Simulation summary

With DFT-PBEsol, we obtain for Ba2Cu2Cd2S5 (barium copper cadmium sulfide) in C2/m (remark: without LO-TO splitting) a top zone-centre optical mode of 298 cm-1.

With DFT-PBEsol, we obtain for intermetallic Zr2TiNi in P4/mmm an electronic density of states near the Fermi level (within about 0.4 eV) of 1.054 states/eV per atom.

Calculations on intermetallic Ti4CoIr3 in Cmmm with DFT-r2SCAN yield a density ρ of 11.77 g/cm3, a mean distance to the closest neighbouring atom of 2.639 angstrom, a mean interatomic distance between iridium and its 12 nearest neighbouring atoms of 2.789 angstrom and a mean interatomic distance between cobalt and its 12 nearest neighbouring atoms of 2.767 angstrom.

With DFT-r2SCAN, we obtain for a substitutional palladium impurity at the vanadium site (Pd_{V}) in TaVO5 (tantalum vanadium oxide) in Pnma (1 in 4) a cell parameter a of 12.07 angstrom, a b of 5.634 angstrom, a unit-cell edge length c of 6.698 angstrom, an average nearest-neighbor distance at the 4-coordinate dopant site of 1.861 angstrom and a ΔV/V (per-atom volumes) of -1.179 %.

With PET-OMAD-S (machine-learned potential), we obtain for a substitutional tungsten impurity at the titanium site (W_{Ti}) (5-fold site) in Ti4N3 (titanium nitride) in Cmmm (1 in 16) a ΔE_sub of 2.87 eV.

With DFT-r2SCAN, we obtain for Na substituting for La (site 1 of 2) in cubic La2O3 in Ia-3 (1 in 16) a calculated largest spacing between adjacent energy levels near the Fermi level of 3.821 eV and a calculated energy of the lowest unoccupied state relative to the highest occupied state of 0.000 eV. Experiment gives La2O3 (C-form, Ia-3) an optical gap of 5.6 eV (film, onset of strong absorption, UV absorption edge).

With DFT-r2SCAN, we obtain for the (0001) surface of Co2Si3 in P-3m1 (13.9 Å film) a mean distance to the closest neighbouring atom of 2.276 angstrom, a vertical distance between the film's topmost and bottommost nuclei of 12.50 angstrom and a minimum nearest-neighbour distance of 2.218 angstrom.

With DD-r2SCANH, we obtain for a substitutional copper impurity at the magnesium site (Cu_{Mg}) in MgAgCl3 (magnesium silver chloride) in P-31m (1 in 6) a calculated energy of the lowest unoccupied state relative to the highest occupied state of 4.073 eV, a cell spin magnetic moment of 1 Bohr magnetons and a max. atomic spin moment ms of 0.732 Bohr magnetons.

With DFT-r2SCAN, we obtain for a substitutional tungsten impurity at the vanadium site (W_{V}) in intermetallic V4Al5 in I4/mmm (1 in 12) a ΔE_sub of 0.48 eV.

Calculations on Hf2ZrNbN4 in R-3m with DFT-HSE06 yield an electronic density of states near the Fermi level (within about 0.2 eV) of 0.259 states/eV per atom.

Calculations on the (10-10) facet of intermetallic Mg3La3PdAu2 in P-62m (20.1 Å film) with DFT-PBEsol yield an electron work function of 2.95 eV.

Calculations on Al substituting for Sn in MoReSn2S8 in P-6m2 (12.5% Al) with DFT (LDA) yield an electronic density of states near the Fermi level (within about 0.4 eV) of 0.229 states/eV per atom.

With r2SCAN+D3(BJ), we obtain for In1 Sb1 Te3 in Cm a calculated VBM–CBM gap of 0.00 eV.

Calculations on the (101) surface of Ti3PdNi2 in P4/mmm (10.8 Å film) with r2SCAN+rVV10 yield an electronic density of states near the Fermi level (within about 0.2 eV) of 1.040 states/eV per atom.

With WC, we obtain for the (0001) facet of intermetallic ScPd2In2 in P-3m1 (16.4 Å film) an electronic density of states near the Fermi level (within about 0.2 eV) of 0.428 states/eV per atom.

Calculations on a neutral In vacancy in InAl3P3As in C2 (48-atom cell) with DFT-HSE06 yield a calculated largest spacing between adjacent energy levels near the Fermi level of 0.657 eV and a calculated energy of the lowest unoccupied state relative to the highest occupied state of 0.000 eV.

With LAK, we obtain for the (100) facet of rubidium calcium chloride (RbCaCl3) in P4/mbm (11.0 Å film) (remark: doubtful: it includes the strain energy of another functional's geometry) a surface energy of 0.35 J/m^2.

Calculations on the (11-20) facet of intermetallic CoNi3Cu2 in P3m1 (6.2 Å film) with DFT-r2SCAN yield an electron work function of 4.42 eV.

With DFT-PBEsol, we obtain for a substitutional nickel impurity at the iron site (Ni_{Fe}) in intermetallic TaFePt2 in P4/mmm (1 in 8) a ΔE_sub of -0.21 eV.

With PET-OMat-S (machine-learned potential), we obtain for the (010) facet of intermetallic ScZr2In3 in Cmmm (13.3 Å film) a surface energy of 1.21 J/m^2.

With PET-OMat-S (machine-learned potential), we obtain for TiPt2Al4 in R-3m a volume per atom of 16.0 Å³ per atom.

With SCAN, we obtain for a sheet of ZrTiSe4 an E_vac − E_CBM of 5.43 eV.

With DFT-r2SCAN, we obtain for the (10-10) facet of S5 Se1 Zn6 in P31m (11.4 Å film) an E_vac − E_VBM of 6.30 eV.

Calculations on the (001) facet of intermetallic CeRu4Sn6 in I-42m (9.7 Å film) with DFT-HSE06 (remark: doubtful) yield an electron work function of 4.66 eV.

Calculations on NaNiAsO4 in P-1 with rMS-RPBEl yield a max. atomic spin moment ms of 1.667 Bohr magnetons.

Calculations on RhAl3S6 in R-3 with DFT-PBEsol yield a Debye temperature from elastic wave velocities of 478.4 K.

Calculations on TiGe2 in P6222 with DFT-r2SCAN yield a calculated VBM–CBM gap of 0.00 eV. Measurements on TiGe2 (Fddd) find a band gap of 0 eV (metallic, no gap).

With DFT-r2SCAN, we obtain for a substitutional tantalum impurity at the scandium site (Ta_{Sc}) in scandium monotelluride (ScTe) in P6_3/mmc (1 in 16) (remark: doubtful: two programs disagree under PBEsol) a ΔE_sub of 3.48 eV.

Calculations on a substitutional gold impurity at the mercury site (Au_{Hg}) (site 2 of 2) in CdHg3Te4 (cadmium mercury telluride) in P-4m2 (1 in 12) with DFT-HSE06 yield a calculated energy of the lowest unoccupied state relative to the highest occupied state of 0.000 eV.

Calculations on intermetallic TaSn2 in P6_422 with r2SCAN+SOC yield an electronic density of states near the Fermi level (within about 0.2 eV) of 0.463 states/eV per atom.

Calculations on a neutral O interstitial in Rh3Cu in C2/m (32-atom cell, Cu-rich) with DFT-HSE06 (remark: doubtful: it includes the strain energy of another functional's geometry) yield a ΔEf of 0.97 eV.

With DFT-r2SCAN, we obtain for a neutral carbon interstitial defect (C_{i}) in intermetallic Pd3Al in I4/mcm (32-atom cell) a maximum change in position of a host atom of 0.206 angstrom.